Computed values

MnPdZn(102) surface in P4/mmm, tetragonal
functional: r2SCAN
surface formation energy: 1.64 J/m^2